Compound & Symmetry & Functional & Crystallographic density Dx [g/cm3] & E_compound − E_competing phases [meV atom⁻¹] & Cohesive energy [eV atom⁻¹] & DOS(EF) [per eV per atom] \\
\hline
Re₂FeB & P6₃/mmc & r²SCAN & 14.63 & 366 & 6.33 & 0.53 \\
Pt₃Zn₅Sn₂ & P6̄m2 & r²SCAN & 11.16 & 18 & 3.56 & 0.24 \\